Within LAK on r2SCAN geometries, a Ga atom (bonded to 4 O at 1.84 to 1.89 Å) in a-In–Ga–Zn–O with cation ratio In:Ga:Zn = 1:3:2 (defect-free, quenched sample 1) (remark: such values missed their lab check; a learned potential made the glass) is found to have a ⁷¹Ga quadrupole coupling C_Q (eQV_zz/h) of -11.1 MHz.
(CH3)2NNH2(ads) → N(CH3)2(ads) + NH2(ads) on Ir(111) was studied in rev-vdW-DF2 (remark: not checked against measurements), where its ΔE of reaction with adsorbates at infinite separation equals -0.88 eV.
RuCpEt(CO)2 adsorbed on amorphous SiO2 with 4.1 F per nm² (coverage 0.69 per nm², intact) was studied in ωB97M-V//r2SCAN+rVV10 (remark: not checked against measurements; one small patch, and a learned potential made the glass; the surface is metastable, as it has a lower form), where its ΔE_ads (negative means binding) equals -0.86 eV.
An O atom (neighbours In at 2.07 Å (which has 5 O), In at 2.13 Å (5 O), In at 2.15 Å (5 O), Zn at 2.20 Å (4 O)) in amorphous In-Ga-Zn oxide (In:Ga:Zn = 2:1:2) (defect-free, quenched sample 3, 1 eV broadening, energy scale calibrated to ZnO's measured peak) was studied in r2SCAN with half a core hole (remark: such values missed their lab check; a learned potential made the glass), where its O K-edge onset energy (σ = 0.25 Mb) equals 531.44 eV, its center of gravity of the O K-edge absorption from 528 to 548 eV equals 538.47 eV, its E_peak (O K-edge XAS, peak 1 of 3) equals 533.3 eV, its energy of the 2nd of 3 peaks in the O K-edge XANES equals 538.6 eV and its energy position of peak 3 of 3 in the O K-edge absorption spectrum equals 541.7 eV.
Within LDA on r2SCAN+rVV10 geometries, a shorted capacitor of wurtzite Al0.67Sc0.33N (0001) between Ti-ended TiN(111) electrodes (12 cation planes thick, ordered alloy with zigzag chains of the rarer cation, rock-salt TiN strained to fit the film, abrupt single-domain model) (remark: the same calculation in HSE06 missed its lab check; the electrode is strained by up to 5.6%) is found to have a conduction-band offset from the electrode Fermi level (P away from the interface) of 0.49 eV, an electron barrier Φ_e at the interface with positive bound polarization charge of 1.42 eV, a hole barrier height for polarization directed away from the interface of 2.34 eV and a p-type Schottky barrier with polarisation pointing towards the interface of 1.41 eV.
Within ωB97M-V//ωB97X-D3(BJ), the gas-phase dissociative electron attachment e⁻ + TiCl(NMe2)2 → Ti(NMe2)2 + Cl⁻ (remark: not checked against measurements) is found to have a thermochemical threshold at 0 K of 1.56 eV.
Within optB88-vdW//r2SCAN+rVV10, the reaction O-H* + Hf(NMe2)4 → O-Hf(NMe2)3* + HNMe2 (Hf(NMe2)4 = tetrakis(dimethylamido)hafnium) at a full inhibitor layer of trimethoxy(propyl)silane (bound by Si(nPr)(OMe)3 + H* → SiC5H13O2* + CH4O; 1.8 per nm²), less one molecule per cell, on TiN(111) surface with a full O monolayer at bulk-continuation N sites, one in three O present as O-H (1.62 nm² cell) (remark: not checked against measurements; other bonds change too) is found to have a ΔE, separated reactants → separated products of -3.54 eV.
the gas-phase dissociation TiCpCl3 → TiCl3 + Cp was studied in ωB97M-V//ωB97X-D3(BJ) (remark: not checked against measurements), where its bond dissociation energy at 0 K equals 2.95 eV.
Within harmonic transition-state theory on optB88-vdW//rev-vdW-DF2, the reaction CCCH(O)O* → CCCHO* + O* on Mo(321) (remark: the same calculation in rev-vdW-DF2 missed its lab check on barriers) is found to have a 200 °C forward rate constant, log10(k/s⁻¹) of 12.6, a 300 °C forward rate constant, log10(k/s⁻¹) of 12.8, a 400 °C forward rate constant, log10(k/s⁻¹) of 12.8 and a log10 of the reverse rate constant in s⁻¹ at 300 °C, per site at unit coverages of -0.7.
the gas-phase reaction Ga(hfac) + H2O → Ga(OH) + Hhfac (hfac: hexafluoroacetylacetonato) was studied in CCSD(T)//PBE0-D3(BJ) (remark: not checked against measurements), where its molar enthalpy of reaction, Δ_rH_m, at 298 K equals 65.3 kJ/mol.
A surface O atom (bonded to 3 Pt; level with the surface's top heavy atom; one of 4 alike) of Pt(111)-(2×2)-O (θ = 1/4, fcc sites) was studied in r2SCAN ΔSCF on r2SCAN+rVV10 geometries, where its O 1s binding energy (referenced to the Fermi level, calibrated to one measured line) equals 530.16 eV.
Within transition-state theory on optB88-vdW//r2SCAN+rVV10, the reaction [C4H7O]* + Hf(NEtMe)4 → NEtMe* + [C4H7O]Hf(NEtMe)3* (Hf(NEtMe)4 = tetrakis(ethylmethylamido)hafnium) at a full inhibitor layer of butanal (bound by butanal → C4H7O* + ½ H2; 3.8 per nm²) on clean Ru(0001) surface (1.57 nm² cell, gas at 10 Pa) (remark: not checked against measurements; from a constrained structure, not a true saddle; with estimated vibrations) is found to have a lg(k/s⁻¹) for the reaction starting from the adsorbed state, 250 °C of -7.6.
the gas-phase reaction AlCl(NH2)2 → Al(NH2)2 + Cl was studied in a collision-limit estimate on ωB97M-V//PBE0-D3(BJ) (remark: not checked against measurements), where its log10 of an upper bound on the high-pressure rate constant in s⁻¹ at 200 °C equals -40.6, its log10 of an upper bound on the high-pressure rate constant in s⁻¹ at 300 °C equals -30.6 and its log10 of an upper bound on the high-pressure rate constant in s⁻¹ at 400 °C equals -23.5.
Within rev-vdW-DF2, one Na atom on free-standing monolayer 1H-TaS2 with one S vacancy in the upper face (where it lands from below) is found to have a Bader charge of Na of 0.90 e, a Hirshfeld magnetic moment of Na of 0.00 Bohr magnetons, a net spin moment of 0 Bohr magnetons and a nearest-neighbor Na–S distance of 2.74 angstrom.
the gas-phase reaction PtCl2(CO)2 → PtCl(CO)2 + Cl was studied in rev-vdW-DF2//PBE0-D3(BJ) (remark: not checked against measurements), where its 298 K enthalpy of reaction equals 324.4 kJ/mol.
Hf2Ge (I4/mcm) (r2SCAN structure) was studied in LAK, where its ρ₀λ product along a (constant mean free path approximation) equals 30.7 ×10⁻¹⁶ Ω m², its resistivity–mean free path product for transport along c, constant-λ approximation equals 11.4 ×10⁻¹⁶ Ω m² and its constant-mean-free-path ρλ (harmonic mean over the three principal axes) equals 19.6 ×10⁻¹⁶ Ω m².
A Ga atom (bonded to 4 O; 2.96 Å from the defect) at an O vacancy holding one H (charge +1; as H on metal; the missing O was bonded to 2 In and 1 Zn; nearest metals Zn at 1.9 Å, In at 2.1 Å, In at 2.3 Å, Ga at 3.2 Å and Ga at 3.3 Å) in amorphous InGaZnO4 cooled from the melt at 270 K/ps was studied in LAK on r2SCAN geometries (remark: such values missed their lab check; a learned potential made the glass), where its ⁷¹Ga quadrupole coupling C_Q (eQV_zz/h) equals -14.0 MHz.
NH3 adsorbed on a full inhibitor layer of butanethiol (bound by BuSH → C4H9* + S* + ½ H2; 2.7 per nm²) on bare W(110) (1.48 nm² cell, gas at 10 Pa) was studied in transition-state theory on r2SCAN+rVV10 (remark: this method missed its lab check on layers' densities and losses; includes a rearrangement of the surface), where its log10 θ_eq of the intact molecule at 250 °C, neglecting reactions equals -10.0.
gaseous InOBr⁻ (doublet, anion of: bromooxoindium) was studied in ωB97X-D3(BJ), where its harmonic frequency ω_1 (of 3 modes, lowest first) equals 88 1/cm, its harmonic frequency ω_2 (of 3 modes, lowest first) equals 170 1/cm and its harmonic frequency ω_3 (of 3 modes, lowest first) equals 517 1/cm.
Within r2SCAN+rVV10, polar orthorhombic (Pca21) ZrO2 ((101) film at -2% biaxial strain, single domain, axis 1 the long one and 3 along the polarization as counted from fluorite) (remark: not checked against measurements) is found to have a d33,f along the film normal of -6.07 pm/V.
Within r2SCAN+rVV10, the reaction SiF4(g) → SiF3* + F* (dissociative adsorption) at the two atoms of one dimer (bare Si and bare Si) on otherwise H-covered Si(001)-2×1 (2.36 nm² cell) is found to have a change in the supercell dipole moment along the outward surface normal from the pre-reaction surface to the TS of -0.28 e Å, a Hirshfeld partial charge of the reacting F at the TS of -0.11 e and a change in the cell's outward dipole (with the products adsorbed, from the surface before the step) of -0.34 e Å.
oxygen at the coincidence-lattice interface of iridium (111) with the (0001) face of β-phase Si3N4 (substituting for Ir on the interface plane, one solute atom per 1.60 nm², matched at 25:3 surface cells, rotated by 30°, Si3N4 strained by 3.2% and 3.2%) was studied in r²SCAN (remark: not checked against measurements; an idealized interface, with no sites tried inside the Si3N4; the solute relaxes over 1 Å off that site), where its E_seg relative to a substitutional site in bulk Ir (negative if bound) equals -3.21 eV.
Within ωB97M-V//ωB97X-D3(BJ), gaseous Si(allyl)Me3 (name: (allyl)trimethylsilane) (remark: not checked against measurements) is found to have an ionization energy without geometry relaxation of 8.88 eV and an AIE of 8.18 eV.
Within LAK on r2SCAN geometries, an O atom (bonded to 3 Ga at 1.88 to 1.91 Å) in a-InGaO (In:Ga = 1:5) (defect-free, quenched sample 2) (remark: such values missed their lab check; a learned potential made the glass) is found to have a ¹⁷O QCC (C_Q) of 6.04 MHz.
gaseous SnEt4 was studied in PBE0-D3(BJ), where its Sn-C bond length (central atom to ligand) equals 2.161 angstrom, its q_IAO of the central Sn equals 1.11 e and its atoms-in-molecules (AIM) charge of the central Sn atom equals 1.55 e.
Within one-shot HSE06 on r2SCAN+rVV10 orbitals and geometries, a free-standing (110) film of 3 cation layers cut from rock salt (Fm-3m) MgO (bare) (remark: not checked against measurements; the k-mesh can miss a band edge) is found to have an average ionization potential of the two surfaces of 5.44 eV, an E_ea averaged over the two sides of 2.72 eV and a calculated energy gap (counting any surface states) of 2.72 eV.
dissociation of adsorbed Ir(CH2CHCH2)2 into adsorbed Ir(CH2CHCH2)(CH2CCH2) and an adsorbed H atom on Si-terminated IrSi(011) (axes b < a < c) was studied in rev-vdW-DF2 (remark: this method missed its lab check), where its activation energy from the adsorbed reactant equals 0.91 eV.
Within ωB97M-V//PBE0-D3(BJ), gaseous Ru(CO)4 (10 Pa in 100 Pa of N2) (remark: not checked against measurements) is found to have a lg of the equilibrium fraction of formula units occurring as monomers at 100 °C of -7.7, a lg of the equilibrium fraction of formula units occurring as monomers at 200 °C of -4.0, a lg of the equilibrium fraction of formula units occurring as monomers at 300 °C of -1.6 and a lg of the equilibrium fraction of formula units occurring as monomers at 400 °C of 0.0.
Within r2SCAN+rVV10, La-Ta co-doped m-HfO2 (P21/c), 12.5 cat% La and 12.5 cat% Ta (stress-free, one quasi-random Hf24La4Ta4O64 cell) (remark: not checked against measurements) is found to have a mean optical dielectric constant of 4.74.
B_O in wurtzite beryllium monoxide was studied in G0W0 from r2SCAN + r2SCAN relaxation energies (remark: an unsure finite-size correction; may be too deep; the host's gap may be too narrow; not converged with the cell's size; not checked against measurements), where its transition level (5+/3+) above E_v equals 2.68 eV and its triple donor level (3+/2+) above E_v equals 4.71 eV.
Within BEEF-vdW on rescaled rev-vdW-DF2 geometries, Cu in place of one Rh atom in the top plane of the Rh(111) surface (remark: the same calculation in rev-vdW-DF2 missed its lab check on pure metals) is found to have a substitutional formation energy E_form (Cu supplied by solid copper, Rh removed to solid rhodium) of -0.06 eV and a seg. energy (ref. like site at depth 4.3 Å, negative favors this site) of -0.52 eV.
Within PBE0-D3(BJ)//ωB97X-D3(BJ), the gas-phase reaction MoO2Br2 + SiH3OSiOSiH3 → MoO2(SiBr(OSiH3)2)Br (second reactant: a molecular model of a twofold Si, which is a silylene; surface modeled: silica) (remark: not checked against measurements; a species has a lower, rearranged form) is found to have a H(products) − H(reactants) at 298 K of -134.2 kJ/mol.